* Tl2MnBr5 in P4/mmm: r²SCAN mean Mn spin magnetic moment including the spin polarization it induces 3.99 Bohr magnetons
* Na3Tl3CoO8 in R-3m: r²SCAN mean Co spin magnetic moment including the spin polarization it induces 1 Bohr magnetons
* tetragonal ZnNi₂O₄ in I4₁/a: r2SCAN+U (remark: Some of its fitted couplings may be false, so none of these values can be relied on) mean Ni spin magnetic moment including the spin polarization it induces 1 Bohr magnetons
* orthorhombic EuAg₂SiS₄ in I222: r2SCAN+U mean Eu spin magnetic moment including the spin polarization it induces 6.99 Bohr magnetons
* cubic Cr₃Rh in Pm-3n: r²SCAN (remark: With all its spins parallel, the crystal lies 283 meV per spin above this order in r2SCAN, which is far less than in the model. So its spins don't follow the model, and none of these values can be relied on) mean Cr spin magnetic moment including the spin polarization it induces 2.66 Bohr magnetons
* orthorhombic Ba₃La₂Cr₂Ti₃O₁₅ in Cmmm: r²SCAN mean Cr spin magnetic moment including the spin polarization it induces 2.93 Bohr magnetons
* LaYTi in P4/nmm: r²SCAN mean Ti spin magnetic moment including the spin polarization it induces 0.67 Bohr magnetons
* rhombohedral Ca₃FeRhO₆ in R-3c: r2SCAN+U mean Fe spin magnetic moment including the spin polarization it induces 5 Bohr magnetons